DFT results

| formula | space group | system | functional | remark | calculated E_gap [eV] | experimental value |
|---|---|---|---|---|---|---|
| orthorhombic CdGaInO4 | #74 | lattice fixed to that of InGaZnO4 | HSE03 | - | 2.9 | - |
| monoclinic La2O7Ti2 | #12 | - | HSE | - | 5.7 | La2O7Ti2 (monoclinic perovskite, P21): band gap = 3.8 eV |
| rhombohedral ordered LiHgP0.5Sb0.5 | #160 | -0.5% uniaxial deformation along [1-100] | HSE | - | 0.0 | - |
| tetragonal BeCu2PbSe4 | #121 | - | GGA-PBEsol | - | 0.0 | - |
| monoclinic H4S3SeSr2 | #8 | - | HSE06+D3(BJ) | - | 4.2 | - |
| tetragonal CsF5Pb2 | #139 | - | v2-sregTM | - | 3.7 | - |
| tetragonal Ag4Nb | #87 | lattice fixed to that of NbPd4 | r²SCAN | - | 0.0 | - |
| rhombohedral GaIn3N7Sc3 | #160 | - | HSE03 | - | 1.5 | - |
| orthorhombic GeHf2O8Zr | #21 | - | PBEsol+U | - | 3.8 | - |
| alpha-GeTe | R3m | - | HSE | - | 0.7 | optical gap = 0.5 eV |
| WMo2 | P-1 | - | r²SCAN+SOC | - | 0.0 | - |
| HfSnO4 | Cmmm | - | HSE | - | 4.2 | - |
| orthorhombic O7TaTi3 | #20 | - | HSE | - | 0.0 | - |
| orthorhombic Ag2AsS3 | #44 | (100) in-plane biaxial strain of -1.5% | HSE | doubtful: it relaxed to a cell whose proportions differ from the given one's by over 8% | 0.0 | - |
| trigonal C6PbSi5 | #157 | - | HISS | - | 3.5 | - |
| hexagonal NiRu5 | #187 | - | WC | - | 0.0 | - |